Al3Ga in Pmmm | r2SCAN | Ga-site Vzz 2.21 ×10²¹ V/m² | gallium electric field gradient (EFG) asymmetry parameter 0.10 | Ga quadrupolar coupling magnitude 9.13 MHz | max. NQR freq. (Ga) 4.57 MHz
Cu3CeLi4F12 in Im-3 | r²SCAN+U | reflectance at 450 nm 6 % | reflectance at 550 nm 6 % | reflectance at 633 nm 6 % | reflectance at 650 nm 6 %
SnAu8 in Immm | r2SCAN | reflectance at 450 nm 53 % | reflectance at 550 nm 67 % | reflectance at 633 nm 79 % | reflectance at 650 nm 81 %
GaNi3Ca2Si4 in P-4m2 | r2SCAN | plasma frequency ωp 5.01 eV | rms electron group velocity at EF 6.35 ×10⁵ m/s | ρλ 12.7 ×10⁻¹⁶ Ω m² | smallest intraband plasma frequency 3.76 eV | maximum plasma energy ħω_p 5.53 eV | ρ × λ (best axis) 10.6 ×10⁻¹⁶ Ω m²